First-principles data

Within r²SCAN, spinel-type LiNiO₂ (remark: doubtful: it includes the strain energy of another functional's geometry) is found to have an energy relative to the ordered R3̄m structure of 0.077 meV/atom.
Within MACE-MPA-0 (machine-learned potential), CaMg in #166 (C2/m order) is found to have an energy relative to the ordered R3̄m structure of 0.004 meV/atom.
Within WC, ordered Sr₀.₅Ca₀.₅F₂ in #227 (remark: doubtful: it includes the strain energy of another functional's geometry) is found to have an energy relative to the ordered R3̄m structure of 0.256 meV/atom.
PdPt in #227 was studied in MACE-MPA-0 (machine-learned potential), where its energy relative to the ordered R3̄m structure equals 0.083 meV/atom.
ordered AgCl₀.₅Br₀.₅ in #227 was studied in DFT-LDA (remark: doubtful: it includes the strain energy of another functional's geometry), where its energy relative to the ordered R3̄m structure equals 0.052 meV/atom.
Nb₂CN in #74 was studied in vdW-DF (remark: doubtful: it includes the strain energy of another functional's geometry), where its energy relative to the ordered R3̄m structure equals 20.59 meV/atom.
FeNiO2 in P4/mmm was studied in PET-OMat-S (machine-learned potential), where its energy relative to the ordered R3̄m structure equals 18.10 meV/atom.
Within optB88-vdW, B2 CoAl in Pm-3m (remark: doubtful: it includes the strain energy of another functional's geometry) is found to have an energy relative to the ordered R3̄m structure of -362.0 meV/atom.
AlCu in Fd-3m was studied in r²SCAN (remark: doubtful: it includes the strain energy of another functional's geometry), where its energy relative to the ordered R3̄m structure equals 47.63 meV/atom.
ordered PbSe₀.₅Te₀.₅ in #74 was studied in PET-MAD-S 1.6 (machine-learned potential), where its energy relative to the ordered R3̄m structure equals 13.84 meV/atom.
Within MACE-MPA-0 (machine-learned potential), LiInTe₂ in #123 is found to have an energy relative to the ordered R3̄m structure of 50.56 meV/atom.
Within MACE-MPA-0 (machine-learned potential), MgAl in #123 is found to have an energy relative to the ordered R3̄m structure of -27.16 meV/atom.
Within PET-OMAD-S (machine-learned potential), ScTaC₂ in #123 is found to have an energy relative to the ordered R3̄m structure of 52.25 meV/atom.
FeCoSi₄ in #123 was studied in MACE-MPA-0 (machine-learned potential), where its energy relative to the ordered R3̄m structure equals -4.766 meV/atom.
Within GGA-PBEsol, CaMgS₂ in #227 is found to have an energy relative to the ordered R3̄m structure of 0.048 meV/atom.
Within GGA-PBEsol, TaWC₂ in #227 (remark: doubtful: it includes the strain energy of another functional's geometry) is found to have an energy relative to the ordered R3̄m structure of 0.751 meV/atom.
ordered Sc₀.₅Ga₀.₅N in #123 was studied in PET-OMAD-S (machine-learned potential), where its energy relative to the ordered R3̄m structure equals 58.95 meV/atom.
Within GGA-PBEsol, PtAu in #227 (remark: doubtful) is found to have an energy relative to the ordered R3̄m structure of 0.946 meV/atom.
NiFe in #74 was studied in SevenNet-0 (machine-learned potential), where its energy relative to the ordered R3̄m structure equals -22.41 meV/atom.
ordered Mg₀.₅Zn₀.₅O in #123 was studied in MACE-MPA-0 (machine-learned potential), where its energy relative to the ordered R3̄m structure equals -8.235 meV/atom.
ordered Hf₀.₅Zr₀.₅C in #227 was studied in GGA-PBE (remark: doubtful: it includes the strain energy of another functional's geometry), where its energy relative to the ordered R3̄m structure equals -0.009 meV/atom.